First-principles data

We ran WC on Ge4 S1 Se6 Sn4 Te1 (#6) (remark: doubtful: it includes the strain energy of another functional's geometry) and found that its mixing energy relative to Sn<sub>2</sub>Ge<sub>2</sub>SSe<sub>3</sub> and Sn<sub>2</sub>Ge<sub>2</sub>TeSe<sub>3</sub> in the R3m structure is 10.89 meV per atom.